substitutional Bi on the Ta site in amorphous Ta4N, mean over sites / RPBE on r²SCAN geometries (remark: not checked against measurements; a learned potential made the glass; other atoms move most in some hops; only 2 sites gave a value; sites were chosen for an easy hop of the host's atom) / Em into a neighbouring V_Ta: 1.10 eV